First-principles data

[rev-vdW-DF2] the reaction RuO2* → RuO* + O* on Ru(0001) precovered with 5.9 N per nm², 1.02 nm² cell (remark: this method missed its lab check on clean surfaces' barriers; any barrier to entering the layer is left out): energy of the transition state relative to the gas-phase reactant = -3.63 eV
[optB88-vdW//rev-vdW-DF2] CH₃CH₂OH* → CH₃CH₂O* + H* on Mo(110) already carrying 10.7 × 10¹⁴ F adatoms/cm², A = 1.12 nm² (remark: the same calculation in rev-vdW-DF2 missed its lab check on clean surfaces' barriers; the layer has a lower arrangement that the search missed; the barrier may be too high, as the path starts above the reactants' lowest state; any barrier to entering the layer is left out): energy of the transition state relative to the gas-phase reactant = -0.48 eV
[RPBE//rev-vdW-DF2] reaction Al(CH3)2(Cp)* → Al(CH3)2* + (Cp)* on Al-terminated θ-CuAl2(001) (remark: DFT didn't follow the whole path; the top lies below the separated reactants or products): energy of the transition state relative to the gas-phase reactant = 0.43 eV
[RPBE//rev-vdW-DF2] H atom transfer from adsorbed Si₃H₈ to the Si-terminated (112) surface of tetragonal MoSi₂, leaving SiH₃SiH₂SiH₂*: energy of the transition state relative to the gas-phase reactant = 0.74 eV
[RPBE//rev-vdW-DF2] O₂* → 2 O* on EtCp/Rh(111) at 1.9 EtCp nm⁻², A = 1.57 nm² (remark: any barrier to entering the layer is left out): energy of the transition state relative to the gas-phase reactant = -0.94 eV
[RPBE//rev-vdW-DF2] reaction Al(CH3CH(CH2)CH3)2(dmap)* → Al(CH3CH(CH2)CH3)(dmap)* + CH3CH(CH2)CH3* on Al/Ni-terminated NiAl(110), dmap: 1-dimethylamino-2-propoxide: energy of the transition state relative to the gas-phase reactant = 0.90 eV
[RPBE//rev-vdW-DF2] the reaction SiClF3* → SiF3* + Cl* on Si-terminated C54-TiSi2(111): energy of the transition state relative to the gas-phase reactant = 1.07 eV
[RPBE//rev-vdW-DF2] cleavage of hydrogen from surface-bound SiH₃N(CH₃)₂, with SiH₂N(CH₃)₂ and H both staying adsorbed, on NiSi₂(111) terminated by silicon: energy of the transition state relative to the gas-phase reactant = 0.48 eV